Calculated properties

- polar orthorhombic (Pca21) Hf0.5Zr0.5O2 with Mg on 9.38% of the cation sites and compensating vacancies on 4.69% of the O sites, stress-free, one quasi-random Zr15Hf14Mg3O61 cell: HSE06 (remark: not checked against measurements) theoretical band gap (counting any defect levels) 5.28 eV
- NbCl₅ adsorbate on the (101) surface of α-cristobalite SiO₂ bearing 2.4 Me3SiO– and 2.4 OH groups per nm², undissociated, 0.61 molecules/nm²: r²SCAN+rVV10 (remark: distant slab atoms move, so it may depend on the cell's size; one of several forms of this termination) net Bader charge on the adsorbate -0.05 e, vacuum level shift on adsorption 0.37 eV
- aqueous Si(OH)₃-CH₂SiH₃ + H₃O⁺ acid hydrolysis reaction (Si–C cleavage, cluster model of SiC or SiCO), dissociative reaction path, 1 M etchant, 2 added explicit waters: ωB97M-V/SMD//B3LYP-D4 (remark: this method missed its lab check; no saddle was found, so a constrained structure stands in for it; probably too high, as the hydronium must stay beside the bond) Gibbs energy of the second transition state relative to the separated reactants (Si-C breaks, 25 °C) 135.9 kJ/mol
- reduced-density amorphous InGaZnO₄ (ρ = 4.75 g cm⁻³), O atom (bonded to 2 In and 1 Zn; 3.77 Å from the defect) at an O vacancy (charge +2; the missing O was bonded to 1 In, 1 Ga and 1 Zn; nearest metals Ga at 2.1 Å, In at 2.5 Å, Zn at 2.5 Å, In at 3.3 Å and Ga at 3.4 Å): HSE06 on r²SCAN geometries (remark: such values missed their lab check; a learned potential made the glass) quadrupole coupling C_Q of ¹⁷O 4.85 MHz